Hf3CN2 (Immm)
functional: SevenNet-l3i5 (machine-learned potential)
ΔEf: -1.57 eV/atom